potassium pentafluoromanganate(III) in No. 2
functional: DFT (PBEsol)
remark: the magnetic order is undecided
highest magnetic moment on any atom: 3.10 μ_B
magnetization: 0.36 T
energy of the lowest non-ferromagnetic order relative to the ferromagnetic state: 0.0 meV per magnetic atom

CuNiGa4S8 in No. 5
functional: r2SCAN meta-GGA
highest magnetic moment on any atom: 1.37 μ_B
magnetization: 0.00 T
energy of the lowest non-ferromagnetic order relative to the ferromagnetic state: -86 meV per magnetic atom

Th2Mn3Fe in C2
functional: r2SCAN meta-GGA
highest magnetic moment on any atom: 3.65 μ_B
magnetization: 0.00 T
abs((N_↑ − N_↓)/(N_↑ + N_↓)) at E_F: 0.0 %
energy of the lowest non-ferromagnetic order relative to the ferromagnetic state: -19 meV per magnetic atom

FeGa2Se4 in No. 82
functional: r2SCAN+rVV10
highest magnetic moment on any atom: 3.34 μ_B
magnetization: 0.00 T
energy of the lowest non-ferromagnetic order relative to the ferromagnetic state: -5 meV per magnetic atom

Rb2NbVBr6 in No. 164
functional: r2SCAN+rVV10
highest magnetic moment on any atom: 2.39 μ_B
magnetization: 0.00 T
energy of the lowest non-ferromagnetic order relative to the ferromagnetic state: -248 meV per magnetic atom

CuNi3O4 in No. 139
functional: r2SCAN meta-GGA
highest magnetic moment on any atom: 1.57 μ_B
magnetization: 0.00 T
abs((N_↑ − N_↓)/(N_↑ + N_↓)) at E_F: 0.0 %

Fe7Ga in No. 225
functional: r2SCAN meta-GGA
highest magnetic moment on any atom: 2.98 μ_B
magnetization: 2.26 T
abs((N_↑ − N_↓)/(N_↑ + N_↓)) at E_F: 64 %
energy of the lowest non-ferromagnetic order relative to the ferromagnetic state: 134 meV per magnetic atom

lithium nickel oxide in No. 14
functional: r2SCAN+rVV10
remark: the magnetic order is undecided
highest magnetic moment on any atom: 0.83 μ_B
magnetization: 0.35 T
energy of the lowest non-ferromagnetic order relative to the ferromagnetic state: 0.0 meV per magnetic atom

K3FeO2(O2) in No. 15
functional: r2SCAN+U
highest magnetic moment on any atom: 3.59 μ_B
magnetization: 0.00 T
energy of the lowest non-ferromagnetic order relative to the ferromagnetic state: -26 meV per magnetic atom

FeCuAl2 in No. 139
functional: r2SCAN meta-GGA
highest magnetic moment on any atom: 2.18 μ_B
magnetization: 0.00 T
abs((N_↑ − N_↓)/(N_↑ + N_↓)) at E_F: 0.0 %
energy of the lowest non-ferromagnetic order relative to the ferromagnetic state: -121.6 meV per magnetic atom

Eu2GaO4 in No. 139
functional: r2SCAN+rVV10
remark: the magnetic order is undecided
highest magnetic moment on any atom: 6.32 μ_B
magnetization: 1.72 T
abs((N_↑ − N_↓)/(N_↑ + N_↓)) at E_F: 100 %
energy of the lowest non-ferromagnetic order relative to the ferromagnetic state: 3 meV per magnetic atom

Mn2(OH)3Br in No. 166
functional: DFT (PBE)
highest magnetic moment on any atom: 4.18 μ_B
magnetization: 0.00 T
energy of the lowest non-ferromagnetic order relative to the ferromagnetic state: -39 meV per magnetic atom